A surface Ru atom (bonded to 9 Ru, and to N and C of the adsorbate; 0.1 Å below the adsorbate-free surface's top heavy atom; one of 2 alike) beside intact adsorbed 1,3-dimethylimidazol-2-ylidene on pristine Ru(0001) (coverage 0.99 × 10¹⁴ cm⁻²) was studied in r2SCAN+rVV10, where its Ru-Ru bond length (min) equals 2.54 Å, its maximum bond distance r_max(Ru–Ru) equals 2.84 Å, its Ru–N bond length to the adsorbate equals 2.07 Å and its Ru–C bond length to the adsorbate equals 2.35 Å.